Calculated properties

When Au<sub>i</sub> in corundum (Al<sub>2</sub>O<sub>3</sub>) (charge 0, spin 1/2, about C1 symmetry, nucleus: Al with 5 O at 1.79 to 1.95 Å, 2.28 Å from the atom with the most spin) is calculated with r2SCAN on HSE06 geometries (remark: this charge is never the stable one), the quadrupole coupling eQVzz/h of ²⁷Al is -9.45 MHz and the net spin on the atom (in its Voronoi cell) is 0.059 electrons.
When the Ga<sub>Al</sub>–Ge<sub>Al</sub> pair in AlN (charge 0, spin 1/2, about Cs symmetry, nucleus: Al with 4 N at 1.86 to 1.90 Å, 3.16 Å from the atom with the most spin, mean of 2 alike) is calculated with HSE06 (remark: this charge is never the stable one), the quadrupole coupling eQVzz/h of ²⁷Al is 2.05 MHz, the field-gradient asymmetry η is 0.57, the net spin on the atom (in its Voronoi cell) is 0.010 electrons, the net s spin on the atom (in its PAW sphere) is 0.001 electrons, the net p spin on the atom (in its PAW sphere) is 0.002 electrons and the net d spin on the atom (in its PAW sphere) is 0.002 electrons.